With PBEsol, we obtain for ZrMoC (space group P31m) (remark: doubtful) an avg. NN distance at the Zr site (3 neighbors) of 2.279 Å.

With PBEsol, we obtain for SrAl₂ZrO₆ (space group R32) (remark: doubtful) an avg. NN distance at the Zr site (3 neighbors) of 2.057 Å.